{"compound": "Ge37Se49Te14 glass", "method": "r2SCAN+rVV10", "remark": "a learned potential made the glass; this method failed its lab check; its conductivities tend to be low", "thermal conductivity at 600 K from Allen-Feldman theory [W/m-K]": 0.155}
{"compound": "amorphous Ta70La30 oxide", "method": "r2SCAN+rVV10", "remark": "a learned potential made the glass; this method failed its lab check; its conductivities tend to be low", "thermal conductivity at 100 K from Allen-Feldman theory [W/m-K]": 0.371, "thermal conductivity at 150 K from Allen-Feldman theory [W/m-K]": 0.492, "thermal conductivity at 200 K from Allen-Feldman theory [W/m-K]": 0.580, "thermal conductivity at 250 K from Allen-Feldman theory [W/m-K]": 0.644, "thermal conductivity at 400 K from Allen-Feldman theory [W/m-K]": 0.750, "thermal conductivity at 500 K from Allen-Feldman theory [W/m-K]": 0.784}
{"compound": "51HfO2–40ZrO2–9SrO glass (mol%)", "method": "r2SCAN+rVV10", "remark": "a learned potential made the glass; this method failed its lab check; its conductivities tend to be low", "thermal conductivity at 600 K from Allen-Feldman theory [W/m-K]": 0.995}
{"compound": "Sb31Se35Te34 glass", "method": "r2SCAN+rVV10", "remark": "a learned potential made the glass; this method failed its lab check; its conductivities tend to be low", "thermal conductivity at 600 K from Allen-Feldman theory [W/m-K]": 0.162}